Simulation summary

## hexagonal zirconium niobium tungsten nitride ZrNbW<sub>2</sub>N<sub>4</sub> (11-20) (space group P-6m2, hexagonal), film thickness 4.4 Å
MACE-MPA-0 (machine-learned potential) results
surface energy: 1.58 J/m²

## WTiO4 (space group P21212), (100) surface, 4.6 Å film
DFT-LDA results
remark: doubtful: it includes the strain energy of another functional's geometry
surface energy: 1.64 J/m²

## monoclinic zirconium titanium carbide Zr<sub>2</sub>TiC<sub>2</sub> (010) (space group C2/m, monoclinic), film thickness 9.3 Å
r2SCAN+SOC results
remark: doubtful: it includes the strain energy of another functional's geometry
surface energy: 1.70 J/m²

## hexagonal scandium indium tin carbide Sc<sub>4</sub>InSnC<sub>2</sub> (11-20) (space group P-6m2, hexagonal), film thickness 8.3 Å
DFT (r2SCAN) results
surface energy: 1.55 J/m²

## tetragonal YTi<sub>2</sub>Co<sub>2</sub> intermetallic (space group I4/mmm, tetragonal), (100) surface, film thickness 16.4 Å
HISS results
remark: doubtful: it includes the strain energy of another functional's geometry
surface energy: 1.84 J/m²

## Co4PtNi8 (space group C2/m), (100) surface, 7.8 Å film
EAM (force field) results
surface energy: 2.29 J/m²

## tetragonal BaPt<sub>2</sub>Ga<sub>2</sub> intermetallic (space group P4/nmm, tetragonal), (100) surface, film thickness 4.4 Å
hybrid DFT (HSE06) results
remark: doubtful: it includes the strain energy of another functional's geometry
surface energy: 0.72 J/m²

## orthorhombic RbInPo (001) (space group Cmcm, orthorhombic), film thickness 11.0 Å
TM results
remark: doubtful: it includes the strain energy of another functional's geometry
surface energy: 0.34 J/m²

## orthorhombic niobium iron germanide NbFeGe (010) (space group Pnma, orthorhombic), film thickness 3.8 Å
DFT (r2SCAN) results
remark: doubtful: a missing or small moment may come from starting with too little spin, or none
surface energy: 2.14 J/m²

## cubic Mg<sub>3</sub>Gd intermetallic (space group Fm-3m, cubic), (110) surface, film thickness 7.7 Å
DFT (r2SCAN) results
remark: not the ground state
surface energy: 0.92 J/m²

## rhombohedral rubidium europium sulfide RbEuS<sub>2</sub> (11-20) (space group R-3m, rhombohedral), film thickness 4.1 Å
MACE-MPA-0 (machine-learned potential) results
surface energy: 0.47 J/m²

## monoclinic Tl<sub>5</sub>Br<sub>4</sub>I (100) (space group C2/m, monoclinic), film thickness 13.5 Å
PET-OMat-S (machine-learned potential) results
surface energy: 0.14 J/m²

## hexagonal zirconium titanium niobium nitride Zr<sub>2</sub>TiNbN<sub>4</sub> (11-20) (space group P-6m2, hexagonal), film thickness 6.1 Å
r2SCAN+rVV10 results
remark: doubtful: it includes the strain energy of another functional's geometry
surface energy: 2.75 J/m²

## rhombohedral cobalt telluride Co<sub>5</sub>Te<sub>6</sub> (10-11) (space group R-3, rhombohedral), film thickness 5.4 Å
hybrid DFT (HSE06) results
remark: doubtful: it includes the strain energy of another functional's geometry
surface energy: 0.68 J/m²

## tetragonal Sc<sub>2</sub>NiAl intermetallic (space group P4/mmm, tetragonal), (110) surface, film thickness 11.3 Å
hybrid DFT (HSE06) results
remark: doubtful: it includes the strain energy of another functional's geometry
surface energy: 1.45 J/m²

## trigonal lanthanum bismuth sulfide La<sub>3</sub>Bi<sub>2</sub>S (11-20) (space group P-3m1, trigonal), film thickness 8.9 Å
SCAN+rVV10 results
remark: doubtful: it includes the strain energy of another functional's geometry
surface energy: 1.01 J/m²

## trigonal Ni<sub>3</sub>Cu<sub>2</sub>Al intermetallic (space group P-3m1, trigonal), (0001) surface, film thickness 12.3 Å
BEEF-vdW results
remark: doubtful: it includes the strain energy of another functional's geometry
surface energy: 1.91 J/m²

## MnIr4 (space group I4/m), (110) surface, 8.5 Å film
HISS results
remark: not the ground state; doubtful: it includes the strain energy of another functional's geometry
surface energy: 3.41 J/m²

## cubic cobalt nitride Co<sub>8</sub>N (111) (space group Fm-3m, cubic), film thickness 4.1 Å
hybrid DFT (HSE06) results
remark: doubtful: it includes the strain energy of another functional's geometry
surface energy: 1.85 J/m²

## SrNiO3 (space group P63mc), (10-10) surface, 9.3 Å film
PET-OMAD-S+D3(BJ) (machine-learned potential) results
surface energy: 0.99 J/m²

## Ag2SnTe3 (space group Cmc21), (110) surface, 6.7 Å film
DFT-LDA results
remark: doubtful: it includes the strain energy of another functional's geometry
surface energy: 0.34 J/m²

## trigonal Zr<sub>2</sub>Ni<sub>4</sub>InGa intermetallic (space group P-3m1, trigonal), (10-10) surface, film thickness 7.2 Å
hybrid DFT (HSE06) results
remark: doubtful: it includes the strain energy of another functional's geometry
surface energy: 2.15 J/m²

## NbMoGe4 (space group C2/m), (110) surface, 9.3 Å film
rev-vdW-DF2 results
remark: doubtful: it includes the strain energy of another functional's geometry
surface energy: 1.85 J/m²

## tetragonal Zr<sub>8</sub>Sn intermetallic (space group I4/mmm, tetragonal), (110) surface, film thickness 20.4 Å
DFT-LDA results
remark: doubtful: it includes the strain energy of another functional's geometry
surface energy: 1.92 J/m²